ωB97M-V/SMD//B3LYP-D4 with no outer waters predicts that the [Ga(CN)(H2O)5]²⁺ complex in water (octahedral, singlet, ligand bound by 1 C; ligand, in any protonation state: cyanide) has a Wiberg bond order of the Ga–C bond to the ligand of 0.70, a WBI_min(Ga–OH2) of 0.37 and a highest Wiberg bond index (WBI) between Ga and a coordinated water molecule of 0.39.